Simulation summary

## orthorhombic Ta2V3Re6Si (tantalum vanadium rhenium silicide) (space group Amm2, no. 38)
N12 results
ΔEf: -0.31 eV atom⁻¹

## hR24-B3W, aluminum substituting for boron, 1 in 24
DFT (r2SCAN) results
substitution energy: 3.82 eV

## RaSb2O6 (space group P-31m)
PET-MAD-S 1.6+D3(BJ) (machine-learned potential) results
elastic tensor component C44: 44.69 GPa
Poisson's ratio (Hill): 0.289
polycrystalline longitudinal elastic wave velocity vl: 4.779 km s⁻¹
polycrystalline transverse sound velocity: 2.602 km s⁻¹
elastic-constant Debye temperature TD: 341.0 K

## monoclinic Sc3PdGe3 (scandium palladium germanide) (space group C2/m, no. 12), (100) facet, 9.5 Å film
optPBE-vdW results
electronic DOS in a window of about ±0.2 eV centered on the Fermi energy: 0.696 states/eV per atom

## triclinic Sc3CuO6 (scandium copper oxide) (space group P-1, no. 2)
hybrid DFT (HSE06) results
cell volume per atom: 10.8 Å^3/atom

## NaSi3Ge3 (space group Cmc21)
HSE03 results
calculated bandgap: 0.00 eV

## monoclinic Al4As3InSb2 (space group Cm, no. 8), neutral arsenic-on-aluminum antisite defect (next to 2 As and 2 Sb), 30-atom cell, from the pure elements
DFT (PBEsol) results
defect formation enthalpy ΔHf: 1.64 eV

## trigonal Tl2ZrF6 (thallium zirconium fluoride) (space group P-3m1, no. 164)
hybrid DFT (HSE06) results
calculated direct gap Eg,dir: 6.370 eV

## orthorhombic AsBi6Ga6In2P (space group Imm2, no. 44)
TM results
remark: doubtful: it includes the strain energy of another functional's geometry
ΔEf: 0.06 eV atom⁻¹

## orthorhombic RuN2 (ruthenium nitride) (space group Pnnm, no. 58), (001) facet, 6.7 Å film
DFT (r2SCAN) results
electron work function: 3.90 eV

## hexagonal intermetallic SrGa5 (11-20) (space group P6/mmm, no. 191), 6.8 Å film
vdW-DF2 results
electronic DOS in a window of about ±0.2 eV centered on the Fermi energy: 0.360 states/eV per atom

## hexagonal intermetallic Zr2RuGa3 (space group P6_3/mmc, no. 194)
DFT (PBEsol) results
electronic DOS in a window of about ±0.4 eV centered on the Fermi energy: 0.725 states/eV per atom